First-principles data

Within r2SCAN meta-GGA, NbSn on amorphous HfSiO4 (remark: a learned potential made the glass) is found to have a work function of the separated electrode of 4.515 eV and an unrelaxed work of adhesion of 0.274 J/m². Within r2SCAN+rVV10, I4/mmm Pt$_2$Si (101) deposited on P$\bar{3}$m1 CaO$_2$H$_2$ (0001) is found to have a shortest interfacial contact distance of 2.41 Å and an interfacial dipole energy of 0.79 eV. Cc Cu$_2$SnS$_3$ (010) with a P6$_3$/mcm Hf$_5$Al$_3$N (10$\bar{1}$0) overlayer was studied in r2SCAN+rVV10 with HSE06 band edges (remark: this method failed a lab check: a barrier's change between two metals on one substrate), where its n-type Schottky barrier height equals -0.23 eV and its p-type Schottky barrier height equals 0.83 eV. I4/mcm Ta$_5$Ge$_3$ (110) deposited on Fm$\bar{3}$m ZrO$_2$ (110) was studied in r2SCAN+rVV10, where its shortest interfacial contact distance equals 1.99 Å and its interfacial dipole energy equals 1.54 eV.